Relaxed structures from a DFT study of I on As's site in Al2SbAs (P-4m2)

They can include metastable forms and reference structures, such as a clean host or a free molecule. Learned potentials proposed many of the starting structures, and made any amorphous part.

A periodic cell (Al24As11ISb12, charge +2), relaxed in r2SCAN+rVV10:
48
Lattice="-4.1789 -8.3578 -5.9181 4.1789 -8.3578 5.9181 -8.3578 4.1789 5.9181" pbc="T T T"
As -6.352 -6.274 -2.935
Al -2.105 -12.571 -1.614
Al -6.291 -8.392 -1.629
Al -6.29 -4.155 -1.64
Al -2.08 -8.724 -1.37
Al -2.094 -3.829 -1.37
Sb -4.175 -12.536 -0.003
Sb -4.238 -8.351 0.013
Sb -8.365 -4.228 -0.021
Sb -4.251 -4.19 0.022
Al -0.362 -14.621 1.36
Al -8.013 -2.087 1.395
Al -4.202 -10.458 1.589
Al -0.04 -10.436 1.619
Al -8.304 -6.294 1.595
Al -4.145 -6.275 1.616
Al -0.015 -6.269 1.626
Al -4.151 -2.081 1.595
Al -0.008 -2.095 1.615
As -6.283 -10.447 2.937
As -10.424 -6.34 2.907
As -2.121 -10.427 2.953
As -6.238 -6.292 2.957
As -2.081 -6.267 2.973
I -10.442 -2.086 2.95
As -6.193 -2.09 3.015
As -2.08 -2.115 2.956
Al -6.27 -12.506 4.29
Al -6.259 -8.387 4.292
Al -2.08 -8.35 4.315
Al 2.065 -8.328 4.309
Al -6.23 -4.219 4.307
Al -2.083 -4.185 4.326
Al -6.242 0.037 4.31
Sb -0.004 -8.361 5.922
Sb -8.351 -8.293 5.883
Sb -4.182 -8.305 5.901
Sb -8.285 -4.169 5.943
Sb -4.167 -4.178 5.919
Sb -8.295 -0.009 5.945
Sb -4.17 -0.006 5.916
Sb -8.355 4.124 5.885
Al -0.054 -6.265 7.493
Al -4.163 -6.243 7.522
Al -4.19 -2.093 7.499
As -6.279 -6.205 8.835
As -2.101 -6.248 8.886
As -6.266 -2.093 8.861

A periodic cell (Al24As11ISb12), relaxed in r2SCAN+rVV10:
48
Lattice="-4.1789 -8.3578 -5.9181 4.1789 -8.3578 5.9181 -8.3578 4.1789 5.9181" pbc="T T T"
As -6.374 -6.293 -2.913
Al -2.105 -12.57 -1.64
Al -6.278 -8.412 -1.629
Al -6.276 -4.165 -1.639
Al -2.084 -8.739 -1.407
Al -2.091 -3.872 -1.441
Sb -4.166 -12.544 -0.004
Sb -4.223 -8.365 0.016
Sb -8.357 -4.224 -0.031
Sb -4.224 -4.198 0.017
Al -0.422 -14.634 1.362
Al -7.981 -2.093 1.41
Al -4.2 -10.466 1.596
Al -0.043 -10.453 1.606
Al -8.291 -6.294 1.588
Al -4.135 -6.281 1.616
Al -0.009 -6.275 1.615
Al -4.137 -2.099 1.6
Al 0.004 -2.102 1.602
As -6.292 -10.459 2.929
As -10.411 -6.343 2.883
I -10.454 -2.115 2.92
As -2.06 -2.127 2.947
As -2.116 -10.439 2.95
As -6.23 -6.302 2.956
As -2.07 -6.271 2.97
As -6.173 -2.099 3.02
Al -6.275 -12.515 4.288
Al -6.262 -8.401 4.288
Al -2.074 -8.362 4.304
Al 2.062 -8.35 4.287
Al -6.236 -4.225 4.304
Al -2.072 -4.192 4.318
Al -6.25 0.028 4.304
Sb 0 -8.374 5.922
Sb -8.366 -8.315 5.872
Sb -4.175 -8.323 5.89
Sb -8.303 -4.183 5.936
Sb -4.163 -4.185 5.911
Sb -8.312 -0.016 5.932
Sb -4.169 -0.014 5.908
Sb -8.371 4.122 5.874
Al -4.174 -6.258 7.516
Al -0.054 -6.277 7.5
Al -4.202 -2.1 7.5
As -6.283 -6.223 8.817
As -2.113 -6.255 8.877
As -6.272 -2.105 8.865

A periodic cell (Al24As11ISb12, atomic moments summing to 0.5 μB), relaxed in r2SCAN+rVV10:
48
Lattice="-4.1789 -8.3578 -5.9181 4.1789 -8.3578 5.9181 -8.3578 4.1789 5.9181" pbc="T T T"
I -2.137 -6.241 -2.956
As -6.377 -6.271 -2.934
Al -2.106 -12.581 -1.631
Al -6.273 -8.38 -1.62
Al -6.295 -4.15 -1.63
Al -2.091 -8.698 -1.516
Al -2.117 -3.811 -1.493
Sb -4.177 -12.525 -0.007
Sb -8.336 -8.353 0.004
Sb -4.192 -8.355 -0.007
Sb -8.355 -4.195 0.003
Sb -4.226 -4.152 0.003
Al -0.357 -14.614 1.408
Al -7.954 -2.076 1.439
Al -4.202 -10.44 1.588
Al -0.042 -10.411 1.595
Al -8.296 -6.282 1.606
Al -4.141 -6.256 1.581
Al -0.01 -6.25 1.577
Al -4.127 -2.066 1.592
Al 0.018 -2.094 1.589
As -10.42 -6.395 2.891
As -2.074 -6.24 2.946
As -2.045 -2.091 2.942
As -6.273 -10.438 2.961
As -2.121 -10.419 2.954
As -6.216 -6.273 2.967
As -6.128 -2.074 3.032
Al -6.271 -12.501 4.317
Al -6.256 -8.369 4.316
Al -2.097 -8.326 4.297
Al 2.057 -8.289 4.295
Al -6.23 -4.199 4.33
Al -2.078 -4.164 4.307
Al -6.248 0.044 4.333
Sb -8.37 -8.302 5.887
Sb -4.167 -8.313 5.922
Sb -0.019 -8.346 5.91
Sb -8.341 -4.164 5.901
Sb -4.148 -4.168 5.926
Sb -8.348 0.015 5.901
Al -0.072 -6.257 7.496
Al -4.181 -6.233 7.535
Al -4.183 -2.081 7.513
As -6.299 -6.124 8.822
As -6.274 -2.08 8.846
As -2.111 -6.242 8.898
Sb -4.196 -4.205 11.803

A periodic cell (Al24As11ISb12, charge +1, atomic moments summing to 0.2 μB), relaxed in r2SCAN+rVV10:
48
Lattice="-4.1789 -8.3578 -5.9181 4.1789 -8.3578 5.9181 -8.3578 4.1789 5.9181" pbc="T T T"
As -6.357 -6.277 -2.931
Al -2.1 -12.563 -1.63
Al -6.279 -8.394 -1.631
Al -6.277 -4.153 -1.646
Al -2.079 -8.704 -1.415
Al -2.091 -3.832 -1.407
Sb -4.166 -12.534 -0.006
Sb -4.221 -8.35 0.008
Sb -8.355 -4.223 -0.032
Sb -4.234 -4.185 0.016
Al -0.374 -14.625 1.365
Al -7.98 -2.086 1.391
Al -4.193 -10.453 1.586
Al -0.039 -10.437 1.603
Al -8.292 -6.289 1.588
Al -4.135 -6.272 1.611
Al -0.006 -6.266 1.614
Al -4.133 -2.082 1.594
Al 0.007 -2.093 1.603
As -6.28 -10.445 2.928
As -2.112 -10.425 2.947
As -10.41 -6.335 2.892
I -10.444 -2.087 2.936
As -2.06 -2.113 2.948
As -6.228 -6.29 2.953
As -2.07 -6.26 2.966
As -6.174 -2.086 3.013
Al -6.267 -12.503 4.284
Al -6.257 -8.387 4.287
Al -2.071 -8.346 4.304
Al 2.07 -8.329 4.295
Al -6.23 -4.214 4.303
Al -2.072 -4.181 4.319
Al -6.242 0.04 4.304
Sb 0.003 -8.36 5.917
Sb -8.354 -8.302 5.876
Sb -4.172 -8.307 5.891
Sb -8.296 -4.168 5.93
Sb -4.16 -4.176 5.91
Sb -8.302 -0.006 5.932
Sb -4.165 -0.006 5.909
Sb -8.356 4.128 5.875
Al -0.049 -6.264 7.493
Al -4.164 -6.245 7.515
Al -4.19 -2.092 7.497
As -6.278 -6.203 8.818
As -2.103 -6.245 8.877
As -6.264 -2.09 8.859

A periodic cell (Al24As11ISb12, charge +1, atomic moments summing to 0.2 μB), relaxed in r2SCAN+rVV10:
48
Lattice="-4.1789 -8.3578 -5.9181 4.1789 -8.3578 5.9181 -8.3578 4.1789 5.9181" pbc="T T T"
I -2.176 -6.281 -3.015
As -6.387 -6.312 -2.945
Al -2.149 -12.581 -1.618
Al -6.314 -8.409 -1.624
Al -6.367 -4.197 -1.623
Al -2.135 -8.65 -1.443
Al -2.165 -3.92 -1.424
Sb -0.051 -12.519 -0.033
Sb -4.256 -8.37 0.015
Sb -8.44 -4.231 -0.008
Sb -4.295 -4.189 0.015
Al -7.286 -2.099 0.906
Al -0.374 -14.661 1.394
Al -4.229 -10.473 1.591
Al -0.095 -10.462 1.605
Al -8.328 -6.297 1.591
Al -4.174 -6.277 1.599
Al -0.043 -6.277 1.587
Al -4.147 -2.098 1.615
Al -0.004 -2.115 1.582
As -6.32 -10.463 2.938
As 2.024 -10.414 2.919
As -10.444 -6.341 2.91
As -2.101 -6.257 2.945
As 2.049 -6.287 2.933
As -2.053 -2.123 2.945
As -2.164 -10.449 2.973
As -6.265 -6.303 2.958
As -6.157 -2.107 3.053
Al -6.316 -12.528 4.284
Al -6.308 -8.402 4.298
Al -2.159 -8.337 4.306
Al 2.004 -8.348 4.306
Al -6.264 -4.234 4.317
Al -2.111 -4.191 4.314
Al -6.273 0.023 4.305
Sb -0.069 -8.388 5.911
Sb 4.126 -8.424 5.86
Sb -4.247 -8.322 5.905
Sb -8.354 -4.196 5.916
Sb -4.196 -4.202 5.922
Sb -0.034 -4.196 5.917
Sb -8.356 -0.023 5.9
Sb -4.205 -0.016 5.916
Al -4.212 -6.271 7.522
Al -0.079 -6.295 7.482
Al -4.227 -2.109 7.491
As -2.137 -6.267 8.87

A periodic cell (Al24As11ISb12), relaxed in r2SCAN+rVV10 with forces of up to 0.12 eV/Å left:
48
Lattice="-4.1789 -8.3578 -5.9181 4.1789 -8.3578 5.9181 -8.3578 4.1789 5.9181" pbc="T T T"
Sb -4.175 -8.366 -5.887
As -6.343 -6.225 -2.927
I -2.123 -6.237 -2.899
Al -2.118 -12.598 -1.666
Al -6.293 -8.335 -1.578
Al -6.293 -4.095 -1.622
Al -2.098 -3.852 -1.422
Al -2.125 -9.84 -0.567
Sb -4.176 -12.464 -0.004
Sb -8.372 -8.338 0.028
Sb -4.185 -8.234 -0.044
Sb -8.375 -4.184 0.014
Sb -4.242 -4.115 0.038
Sb 0.018 -4.137 0.059
Al -0.272 -14.559 1.439
Al -0.049 -10.322 1.542
Al -8.085 -2.044 1.46
Al -4.212 -10.333 1.555
Al -8.347 -6.27 1.646
Al -0.025 -6.27 1.612
Al -4.187 -6.231 1.617
Al -4.168 -2.024 1.626
Al 0.007 -2.066 1.672
As -2.114 -10.377 2.939
As -10.439 -6.328 2.948
As -6.302 -10.425 2.951
As -6.255 -6.254 2.991
As 2.058 -6.332 2.958
As -2.101 -6.229 2.961
As -6.218 -2.055 3.035
As -2.092 -2.062 2.989
Al -6.288 -12.474 4.326
Al -6.276 -8.369 4.32
Al 2.089 -8.362 4.33
Al -2.075 -8.319 4.308
Al -2.091 -4.161 4.331
Al -6.264 -4.181 4.359
Al -6.274 0.063 4.355
Sb -8.406 -4.066 5.835
Sb -8.381 -8.267 5.883
Sb -4.169 -8.287 5.908
Sb -0.001 -8.319 5.929
Sb -4.168 -4.157 5.925
Al -4.147 -6.22 7.54
Al -0.043 -6.208 7.494
Al -4.216 -2.084 7.527
As -6.272 -6.204 8.826
As -2.083 -6.222 8.908

A periodic cell (Al48As23ISb24), relaxed in r2SCAN+rVV10:
96
Lattice="0 8.3578 11.8363 8.3578 -12.5367 0 8.3578 12.5367 0" pbc="T T T"
Sb 8.36 0.007 0.001
Al 7.956 -10.445 1.361
Al 4.553 2.089 1.376
Al 8.324 -6.233 1.6
Al 4.203 -2.126 1.603
Al 8.366 -2.082 1.587
Al 12.525 -2.086 1.583
Al 8.403 2.088 1.587
Al 12.48 2.095 1.582
Al 4.2 6.303 1.598
Al 8.361 6.263 1.587
Al 12.524 6.257 1.582
Al 8.328 10.408 1.605
As 10.441 -6.14 2.913
As 10.444 6.225 2.95
As 10.442 10.318 2.92
As 6.246 -6.256 2.959
As 6.28 -2.108 2.958
As 10.445 -2.05 2.954
I 2.088 2.078 2.957
As 6.351 2.089 3.009
As 10.441 2.088 2.974
As 14.53 2.088 3.007
As 6.276 6.279 2.959
As 6.247 10.432 2.957
Al 6.264 -4.182 4.332
Al 10.449 -4.104 4.323
Al 6.299 -0.037 4.31
Al 10.446 0.01 4.316
Al 14.606 -0.035 4.312
Al 6.291 4.209 4.317
Al 10.452 4.163 4.311
Al 14.6 4.209 4.313
Al 10.44 8.277 4.323
Al 6.268 8.355 4.326
Al 2.09 4.562 4.485
Al 10.453 12.134 4.507
Sb 8.358 -4.182 5.923
Sb 4.227 -0.01 5.941
Sb 8.365 -0.003 5.928
Sb 12.531 0 5.924
Sb 4.213 4.19 5.937
Sb 8.368 4.178 5.922
Sb 12.526 4.177 5.923
Sb 16.677 4.193 5.932
Sb 4.175 8.358 5.92
Sb 8.354 8.359 5.925
Sb 12.526 8.355 5.922
Sb 8.316 12.527 5.943
Al 8.34 -6.255 7.534
Al 8.344 -2.096 7.512
Al 4.159 2.093 7.524
Al 8.357 2.088 7.513
Al 12.533 2.089 7.514
Al 4.183 6.284 7.531
Al 8.36 6.269 7.513
Al 12.527 6.264 7.513
Al 4.187 10.443 7.512
Al 8.34 10.43 7.54
Al 12.54 10.431 7.537
Al 8.377 14.634 7.52
As 6.273 -2.104 8.891
As 10.444 -2.098 8.861
As 6.256 2.103 8.861
As 10.444 2.085 8.886
As 2.083 6.269 8.878
As 6.274 6.266 8.872
As 10.442 6.268 8.877
As 14.605 6.26 8.88
As 6.252 10.44 8.899
As 10.439 10.448 8.88
As 6.275 14.635 8.854
As 10.445 14.629 8.889
Al 6.254 0.008 10.196
Al 10.445 -0.019 10.203
Al 2.088 4.187 10.238
Al 6.268 4.182 10.218
Al 10.451 4.178 10.232
Al 14.628 4.173 10.216
Al 6.289 8.343 10.219
Al 14.614 8.34 10.221
Al 2.093 8.365 10.208
Al 10.445 8.356 10.228
Al 6.284 12.549 10.206
Al 10.445 12.53 10.232
Sb 8.354 0.058 11.809
Sb 4.184 4.166 11.826
Sb 8.353 4.19 11.826
Sb 12.544 4.188 11.825
Sb 4.179 8.298 11.816
Sb 12.534 8.364 11.834
Sb 8.352 12.533 11.833
Sb 12.539 12.533 11.822
Sb 4.176 12.592 11.81
Sb 8.348 16.703 11.827
Sb 8.362 20.836 11.821

A periodic cell (Al48As23ISb24, charge +1, atomic moments summing to 0.2 μB), relaxed in r2SCAN+rVV10:
96
Lattice="0 8.3578 11.8363 8.3578 -12.5367 0 8.3578 12.5367 0" pbc="T T T"
Al 7.981 -10.442 1.368
Al 4.553 2.09 1.373
Al 8.328 -6.229 1.601
Al 4.211 -2.123 1.606
Al 8.37 -2.079 1.585
Al 12.528 -2.082 1.585
Al 8.409 2.092 1.583
Al 12.488 2.096 1.58
Al 4.209 6.306 1.6
Al 8.367 6.268 1.587
Al 12.528 6.264 1.58
Al 8.33 10.413 1.608
As 10.447 -6.142 2.915
As 10.448 6.232 2.949
As 10.447 10.328 2.922
As 6.249 -6.253 2.956
As 6.287 -2.101 2.959
As 10.447 -2.045 2.953
I 2.091 2.084 2.961
As 6.352 2.091 3.004
As 10.447 2.092 2.974
As 14.542 2.093 3.002
As 6.282 6.284 2.959
As 6.249 10.436 2.958
Al 6.267 -4.179 4.331
Al 10.446 -4.098 4.325
Al 6.301 -0.032 4.317
Al 10.448 0.014 4.322
Al 14.604 -0.031 4.314
Al 6.297 4.213 4.317
Al 10.451 4.17 4.317
Al 14.6 4.214 4.315
Al 10.444 8.281 4.329
Al 6.268 8.359 4.332
Al 2.092 4.572 4.506
Al 10.451 12.147 4.516
Sb 8.357 -4.177 5.921
Sb 4.229 -0.004 5.94
Sb 8.368 0.001 5.93
Sb 12.532 0.005 5.926
Sb 4.222 4.191 5.936
Sb 8.37 4.18 5.923
Sb 12.528 4.18 5.923
Sb 16.672 4.193 5.934
Sb 4.174 8.361 5.919
Sb 8.356 8.361 5.926
Sb 12.532 8.359 5.921
Sb 8.312 12.536 5.942
Al 8.345 -6.25 7.532
Al 8.35 -2.092 7.512
Al 4.162 2.096 7.525
Al 8.36 2.092 7.513
Al 12.54 2.092 7.513
Al 4.191 6.287 7.53
Al 8.365 6.27 7.512
Al 12.532 6.268 7.511
Al 4.189 10.447 7.51
Al 8.346 10.435 7.536
Al 12.546 10.433 7.533
Al 8.383 14.637 7.523
As 6.276 -2.097 8.89
As 10.448 -2.092 8.862
As 6.259 2.102 8.863
As 10.449 2.088 8.88
As 2.088 6.272 8.877
As 6.279 6.271 8.874
As 10.448 6.269 8.877
As 14.612 6.265 8.878
As 6.257 10.444 8.895
As 10.445 10.451 8.877
As 6.28 14.638 8.857
As 10.45 14.634 8.89
Al 6.252 0.012 10.207
Al 10.448 -0.015 10.209
Al 2.091 4.191 10.244
Al 6.27 4.184 10.226
Al 10.451 4.18 10.234
Al 14.629 4.179 10.226
Al 6.288 8.347 10.226
Al 14.613 8.344 10.225
Al 2.091 8.371 10.212
Al 10.449 8.358 10.229
Al 10.445 12.534 10.235
Al 6.287 12.552 10.212
Sb 8.357 0.063 11.81
Sb 4.185 4.173 11.827
Sb 8.356 4.194 11.826
Sb 12.542 4.193 11.826
Sb 4.177 8.299 11.817
Sb 8.362 8.367 11.834
Sb 12.535 8.365 11.833
Sb 8.355 12.538 11.833
Sb 12.536 12.538 11.824
Sb 4.178 12.596 11.812
Sb 8.353 16.711 11.829
Sb 8.361 20.838 11.821

A periodic cell (Al48As23ISb24, charge +2), relaxed in r2SCAN+rVV10:
96
Lattice="0 8.3578 11.8363 8.3578 -12.5367 0 8.3578 12.5367 0" pbc="T T T"
Al 7.976 -10.446 1.361
Al 4.544 2.091 1.368
Al 8.319 -6.234 1.603
Al 4.21 -2.123 1.609
Al 8.364 -2.086 1.586
Al 12.524 -2.087 1.587
Al 8.405 2.089 1.579
Al 12.48 2.087 1.579
Al 4.209 6.303 1.603
Al 8.363 6.269 1.589
Al 12.521 6.266 1.588
Al 8.321 10.415 1.609
As 10.442 -6.172 2.918
As 10.443 -2.061 2.949
As 10.443 10.352 2.924
As 6.245 -6.253 2.957
As 6.282 -2.104 2.96
I 2.086 2.093 2.964
As 6.346 2.09 2.995
As 10.442 2.091 2.976
As 14.54 2.091 2.995
As 10.442 6.242 2.952
As 6.28 6.282 2.958
As 6.247 10.433 2.96
Al 6.26 -4.18 4.337
Al 10.44 -4.111 4.333
Al 6.296 -0.033 4.314
Al 10.444 0.005 4.326
Al 14.592 -0.032 4.313
Al 6.297 4.212 4.314
Al 10.442 4.175 4.328
Al 14.59 4.214 4.313
Al 10.441 8.291 4.338
Al 6.264 8.357 4.336
Al 2.087 4.567 4.549
Al 10.445 12.147 4.558
Sb 8.352 -4.177 5.917
Sb 4.236 -0.005 5.949
Sb 8.361 -0.003 5.924
Sb 12.527 -0.002 5.924
Sb 4.234 4.187 5.944
Sb 8.361 4.183 5.926
Sb 12.526 4.183 5.925
Sb 16.656 4.186 5.942
Sb 4.173 8.358 5.915
Sb 8.351 8.357 5.921
Sb 12.53 8.354 5.921
Sb 8.296 12.534 5.947
Al 8.34 -6.244 7.534
Al 8.345 -2.093 7.511
Al 4.156 2.094 7.537
Al 8.355 2.089 7.51
Al 12.534 2.089 7.51
Al 4.188 6.294 7.534
Al 8.361 6.271 7.518
Al 12.524 6.27 7.517
Al 4.182 10.442 7.509
Al 8.341 10.426 7.538
Al 12.545 10.423 7.539
Al 8.374 14.632 7.537
As 6.275 -2.091 8.893
As 10.442 -2.091 8.861
As 6.259 2.1 8.863
As 10.444 2.085 8.876
As 2.085 6.27 8.875
As 6.275 6.263 8.878
As 10.442 6.266 8.88
As 14.61 6.262 8.877
As 6.252 10.445 8.891
As 10.442 10.452 8.873
As 6.27 14.637 8.863
As 10.443 14.633 8.894
Al 6.239 0.016 10.22
Al 10.443 -0.016 10.21
Al 2.085 4.193 10.249
Al 6.263 4.179 10.24
Al 10.442 4.175 10.236
Al 14.621 4.179 10.24
Al 6.284 8.345 10.228
Al 14.601 8.344 10.226
Al 2.085 8.373 10.212
Al 10.443 8.357 10.23
Al 10.44 12.531 10.242
Al 6.287 12.552 10.219
Sb 8.35 0.063 11.806
Sb 4.177 4.171 11.831
Sb 8.354 4.186 11.826
Sb 12.53 4.187 11.826
Sb 4.173 8.295 11.812
Sb 8.36 8.357 11.83
Sb 12.528 8.355 11.83
Sb 8.354 12.541 11.834
Sb 12.528 12.538 11.833
Sb 4.178 12.599 11.806
Sb 8.352 16.71 11.829
Sb 8.353 20.831 11.81

A periodic cell (Al24As11ISb12, charge +2), relaxed in HSE06:
48
Lattice="-4.1789 -8.3578 -5.9181 4.1789 -8.3578 5.9181 -8.3578 4.1789 5.9181" pbc="T T T"
As -6.352 -6.275 -2.939
Al -2.107 -12.57 -1.613
Al -6.287 -8.39 -1.621
Al -6.284 -4.16 -1.635
Al -2.081 -8.721 -1.368
Al -2.093 -3.83 -1.367
Sb -4.231 -8.358 0.015
Sb -8.361 -4.226 -0.024
Sb -4.242 -4.185 0.024
Al -0.367 -14.622 1.357
Al -8.005 -2.087 1.382
Al -4.204 -10.462 1.591
Al -0.034 -10.443 1.616
Al -8.306 -6.293 1.59
Al -4.149 -6.276 1.608
Al -0.014 -6.268 1.617
Al -4.147 -2.077 1.595
Al -0.005 -2.09 1.612
As -6.284 -10.449 2.946
As -10.424 -6.334 2.913
As -2.117 -10.431 2.953
As -6.24 -6.287 2.958
As -2.082 -6.264 2.965
I -10.445 -2.088 2.952
As -6.194 -2.089 3.01
As -2.075 -2.11 2.957
Al -6.273 -12.511 4.298
Al -6.26 -8.384 4.299
Al -2.078 -8.347 4.311
Al 2.063 -8.327 4.31
Al -6.231 -4.216 4.315
Al -2.082 -4.185 4.327
Al -6.245 0.034 4.317
Sb -0.006 -8.359 5.92
Sb -8.358 -8.302 5.883
Sb -4.176 -8.307 5.899
Sb -8.294 -4.177 5.943
Sb -4.165 -4.177 5.918
Sb 0.004 -4.178 5.912
Sb -8.304 -0.003 5.946
Sb -4.169 -0.007 5.914
Sb -8.363 4.13 5.885
Al -0.057 -6.263 7.489
Al -4.165 -6.243 7.517
Al -4.189 -2.093 7.496
As -6.277 -6.209 8.842
As -2.105 -6.253 8.886
As -6.267 -2.092 8.862

A periodic cell (Al24As11ISb12, charge +1, net moment 1 μB), relaxed in HSE06:
48
Lattice="-4.1789 -8.3578 -5.9181 4.1789 -8.3578 5.9181 -8.3578 4.1789 5.9181" pbc="T T T"
As -6.356 -6.278 -2.938
Al -2.099 -12.564 -1.628
Al -6.274 -8.389 -1.625
Al -6.273 -4.159 -1.64
Al -2.077 -8.707 -1.409
Al -2.089 -3.83 -1.401
Sb -4.165 -12.533 -0.01
Sb -8.342 -8.362 -0.012
Sb -4.214 -8.358 0.009
Sb -8.352 -4.217 -0.032
Sb -4.226 -4.18 0.017
Al -0.379 -14.625 1.36
Al -7.982 -2.085 1.385
Al -4.195 -10.457 1.587
Al -0.033 -10.442 1.602
Al -8.297 -6.287 1.583
Al -4.138 -6.272 1.602
Al -0.006 -6.265 1.605
Al -4.132 -2.078 1.594
Al 0.01 -2.087 1.6
As -6.281 -10.448 2.937
As -2.109 -10.431 2.947
As -10.411 -6.331 2.899
I -10.447 -2.087 2.938
As -2.056 -2.107 2.948
As -6.231 -6.285 2.952
As -2.071 -6.259 2.959
As -6.179 -2.087 3.006
Al -6.269 -12.508 4.292
Al -6.258 -8.384 4.294
Al -2.069 -8.346 4.302
Al 2.069 -8.328 4.295
Al -6.231 -4.211 4.309
Al -2.071 -4.179 4.318
Al -6.244 0.035 4.31
Sb 0.003 -8.359 5.915
Sb -8.358 -8.308 5.876
Sb -4.167 -8.311 5.889
Sb -8.301 -4.175 5.931
Sb -4.158 -4.176 5.91
Sb -8.307 0 5.933
Al -0.051 -6.263 7.488
Al -4.166 -6.247 7.511
Al -4.188 -2.091 7.492
As -6.276 -6.206 8.827
As -2.105 -6.25 8.877
As -6.265 -2.09 8.857
Sb -4.184 -4.222 11.793

A periodic cell (Al24As11ISb12, net moment 2 μB), relaxed in HSE06:
48
Lattice="-4.1789 -8.3578 -5.9181 4.1789 -8.3578 5.9181 -8.3578 4.1789 5.9181" pbc="T T T"
I -2.143 -6.236 -2.967
As -6.375 -6.267 -2.924
Al -2.105 -12.581 -1.627
Al -6.273 -8.385 -1.622
Al -6.301 -4.141 -1.623
Al -2.094 -8.689 -1.513
Al -2.118 -3.817 -1.491
Sb -4.177 -12.532 -0.005
Sb -8.328 -8.354 0.006
Sb -4.201 -8.356 -0.003
Sb -8.359 -4.202 0.009
Sb -4.233 -4.149 0.004
Al -0.357 -14.616 1.412
Al -7.949 -2.077 1.431
Al -4.202 -10.444 1.582
Al -0.048 -10.406 1.593
Al -8.293 -6.286 1.607
Al -4.134 -6.255 1.576
Al -0.02 -6.253 1.575
Al -4.135 -2.062 1.588
Al 0.015 -2.097 1.589
As -10.418 -6.389 2.892
As -2.052 -2.095 2.937
As -6.272 -10.436 2.954
As -2.126 -10.416 2.953
As -6.21 -6.281 2.961
As -2.076 -6.243 2.955
As -6.132 -2.075 3.034
Al -6.267 -12.495 4.318
Al -6.254 -8.373 4.317
Al -2.099 -8.33 4.304
Al 2.055 -8.292 4.295
Al -6.225 -4.205 4.323
Al -2.078 -4.163 4.309
Al -6.236 0.046 4.33
Sb -8.365 -8.299 5.894
Sb -4.172 -8.309 5.926
Sb -0.021 -8.341 5.911
Sb -8.331 -4.163 5.895
Sb -4.15 -4.163 5.925
Sb -8.339 0.013 5.897
Al -0.069 -6.258 7.501
Al -4.176 -6.228 7.532
Al -4.183 -2.08 7.513
As -6.299 -6.13 8.817
As -6.279 -2.081 8.842
As -2.109 -6.236 8.9
Sb -4.193 -4.207 11.805

A periodic cell (Al24As11ISb12), relaxed in HSE06:
48
Lattice="-4.1789 -8.3578 -5.9181 4.1789 -8.3578 5.9181 -8.3578 4.1789 5.9181" pbc="T T T"
I -2.112 -6.252 -2.99
As -6.372 -6.268 -2.922
Al -2.108 -12.551 -1.632
Al -6.277 -8.382 -1.623
Al -6.281 -4.144 -1.632
Al -2.089 -8.697 -1.424
Al -2.102 -3.82 -1.418
Sb -4.17 -12.523 -0.003
Sb -8.346 -8.353 -0.006
Sb -4.219 -8.348 0.015
Sb -8.357 -4.2 -0.022
Sb -4.232 -4.165 0.02
Al -0.399 -14.613 1.379
Al -7.956 -2.07 1.393
Al -4.197 -10.446 1.595
Al -0.047 -10.43 1.594
Al -8.294 -6.274 1.588
Al -4.134 -6.259 1.605
Al -0.018 -6.252 1.596
Al -4.13 -2.066 1.6
Al 0.005 -2.075 1.591
As -6.287 -10.436 2.941
As -10.412 -6.32 2.889
As -2.053 -2.097 2.948
As -2.114 -10.417 2.953
As -6.23 -6.281 2.956
As -2.071 -6.244 2.965
As -6.175 -2.077 3.018
Al -6.273 -12.492 4.305
Al -6.263 -8.376 4.303
Al -2.074 -8.334 4.304
Al 2.059 -8.315 4.294
Al -6.233 -4.204 4.312
Al -2.072 -4.165 4.318
Al -6.246 0.048 4.315
Sb -8.371 -8.301 5.877
Sb -4.169 -8.302 5.893
Sb -0.004 -8.346 5.92
Sb -8.312 -4.163 5.922
Sb -4.162 -4.163 5.913
Sb -8.317 0.013 5.922
Al -0.058 -6.252 7.499
Al -4.17 -6.236 7.516
Al -4.194 -2.08 7.501
As -6.285 -6.193 8.819
As -2.114 -6.233 8.886
As -6.278 -2.078 8.854
Sb -4.196 -4.204 11.793

A periodic cell (Al24As11ISb12, charge +2), relaxed in DD-RSH-CAM:
48
Lattice="-4.1789 -8.3578 -5.9181 4.1789 -8.3578 5.9181 -8.3578 4.1789 5.9181" pbc="T T T"
As -6.351 -6.275 -2.938
Al -2.105 -12.569 -1.614
Al -6.288 -8.39 -1.622
Al -6.285 -4.159 -1.636
Al -2.081 -8.716 -1.372
Al -2.094 -3.835 -1.371
Sb -4.174 -12.536 -0.006
Sb -4.232 -8.356 0.013
Sb -8.363 -4.227 -0.022
Sb -4.244 -4.187 0.022
Al -0.361 -14.622 1.361
Al -8.01 -2.087 1.387
Al -4.203 -10.461 1.59
Al -0.035 -10.441 1.617
Al -8.306 -6.293 1.591
Al -4.148 -6.276 1.609
Al -0.015 -6.268 1.618
Al -4.148 -2.079 1.595
Al -0.005 -2.091 1.613
As -6.284 -10.449 2.944
As -10.424 -6.333 2.912
As -2.118 -10.431 2.953
As -6.24 -6.288 2.958
As -2.082 -6.265 2.967
I -10.445 -2.088 2.953
As -6.195 -2.089 3.011
As -2.076 -2.111 2.957
Al -6.272 -12.51 4.297
Al -6.26 -8.384 4.298
Al -2.079 -8.348 4.312
Al 2.064 -8.328 4.31
Al -6.231 -4.216 4.314
Al -2.082 -4.185 4.327
Al -6.245 0.034 4.315
Sb -0.006 -8.359 5.92
Sb -8.356 -8.301 5.884
Sb -4.178 -8.307 5.9
Sb -8.293 -4.175 5.942
Sb -4.165 -4.177 5.918
Sb -8.303 -0.005 5.944
Sb -4.169 -0.007 5.915
Sb -8.361 4.129 5.886
Al -0.056 -6.263 7.49
Al -4.165 -6.243 7.518
Al -4.189 -2.093 7.497
As -6.278 -6.21 8.842
As -2.104 -6.252 8.886
As -6.267 -2.093 8.862
